Simulation summary

## Ag2ZnIn (space group I4/mmm), (100) surface, 6.2 Å film
HSE06 results
electron work function: 4.11 eV

## tetragonal NiRh<sub>2</sub>Mg(100) (space group I-4m2, no. 119), slab thickness = 7.5 Å
LDA results
electron work function: 4.69 eV

## palladium monoselenide (PdSe), (11-20) slab, around 11 angstroms thick, outermost selenium swapped out for tellurium
HSE06 results
remark: doubtful: this k-mesh is coarse for a metal
electron work function: 4.99 eV

## trigonal Al<sub>2</sub>WTi<sub>3</sub>C<sub>2</sub>(11-20) (space group P3m1, no. 156), slab thickness = 7.5 Å
PBEsol results
electron work function: 3.51 eV

## monoclinic U<sub>2</sub>SbAsSe<sub>2</sub>(010) (space group P2<sub>1</sub>/m, no. 11), slab thickness = 4.0 Å
LDA results
electron work function: 4.58 eV

## tetragonal SnGa<sub>8</sub>(100) (space group I4/mmm, no. 139), slab thickness = 8.7 Å
PBEsol results
electron work function: 4.16 eV

## ZnInSn (space group F-43m), (110) surface, 9.3 Å film
HISS results
electron work function: 4.19 eV

## MnAl2 (space group Fddd), (010) surface, 9.8 Å film
HSE06 results
remark: doubtful
electron work function: 4.68 eV

## rhombohedral Ag<sub>3</sub>RhCa<sub>4</sub>(10-10) (space group R-3m, no. 166), slab thickness = 5.8 Å
LDA results
electron work function: 2.49 eV

## Hf4Pd (space group I4/mmm), (110) surface, 6.8 Å film
PBEsol results
electron work function: 4.02 eV

## tetragonal MnTi<sub>2</sub>Zr(110) (space group P4/mmm, no. 123), slab thickness = 6.4 Å
HSEsol results
electron work function: 4.18 eV

## Ge5Te6 (space group C2/m), (110) surface, 5.8 Å film
PBEsol results
remark: doubtful: the cells may differ in a second way, such as a distortion that only some of them made, so their differences needn't come from the stated change
electron work function: 4.62 eV

## rhombohedral La<sub>2</sub>CaP(11-20) (space group R-3m, no. 166), slab thickness = 8.0 Å
r²SCAN results
electron work function: 2.73 eV

## orthorhombic Ga<sub>2</sub>PdHf(100) (space group Pnma, no. 62), slab thickness = 6.5 Å
HSE06 results
remark: doubtful
electron work function: 4.43 eV

## Ca3Mg3In2Ga (space group P-62m), (10-10) surface, 13.7 Å film
r²SCAN results
electron work function: 3.18 eV

## Ba8Au2P (space group C2/m), (110) surface, 15.9 Å film
PBEsol results
electron work function: 2.33 eV

## Ag2HfCl6, neutral Ag vacancy in a sheet, 36-atom cell
PBEsol results
electron work function: 6.82 eV

## Hf3Mn2Fe (space group P4/mmm), (110) surface, 8.8 Å film
PBEsol results
electron work function: 4.41 eV

## tetragonal Al<sub>5</sub>CuCo<sub>2</sub>Ru<sub>2</sub>(110) (space group P4/mmm, no. 123), slab thickness = 4.2 Å
HSE06 results
remark: doubtful
electron work function: 4.63 eV

## Pd3Au (space group I4/mmm), (100) surface, 9.8 Å film
PBEsol results
electron work function: 5.28 eV

## orthorhombic AlCoRu(001) (space group Cmcm, no. 63), slab thickness = 6.4 Å
LDA results
remark: doubtful
electron work function: 4.88 eV

## tetragonal In<sub>2</sub>AgAu<sub>6</sub>(100) (space group P4<sub>2</sub>/mnm, no. 136), slab thickness = 13.3 Å
vdW-DF-cx results
electron work function: 4.40 eV

## tetragonal AlInPd<sub>2</sub>Ba(100) (space group P4/nmm, no. 129), slab thickness = 6.8 Å
WC results
electron work function: 3.08 eV

## RhPtGe2 (space group Pmn21), (010) surface, 5.5 Å film
HSE06 results
remark: doubtful
electron work function: 4.76 eV

## monoclinic Mo<sub>2</sub>Nb<sub>6</sub>Ta(100) (space group C2/m, no. 12), slab thickness = 9.7 Å
WC results
electron work function: 3.46 eV

## TiAu2Zn2 (space group Cmcm), (001) surface, 8.6 Å film
HSE06 results
electron work function: 4.43 eV

## Ca3Cu4Ga4 (space group I-43m), (100) surface, 11.2 Å film
r2SCAN+D4 results
electron work function: 4.28 eV

## tetragonal TiYGe(100) (space group I4/mmm, no. 139), slab thickness = 8.0 Å
HSE06 results
electron work function: 3.45 eV

## rhombohedral SnInAg(11-20) (space group R3m, no. 160), slab thickness = 5.0 Å
r²SCAN results
electron work function: 4.08 eV

## hexagonal AgPdLa<sub>2</sub>Ge<sub>2</sub>(11-20) (space group P-6m2, no. 187), slab thickness = 11.0 Å
PBEsol results
electron work function: 3.91 eV

## NbAu2 (space group P6/mmm), (10-10) surface, 4.0 Å film
r²SCAN results
electron work function: 5.33 eV

## Sc4S (space group R-3m), (10-11) surface, 8.8 Å film
PBEsol results
remark: doubtful: the cells may differ in a second way, such as a distortion that only some of them made, so their differences needn't come from the stated change
electron work function: 3.52 eV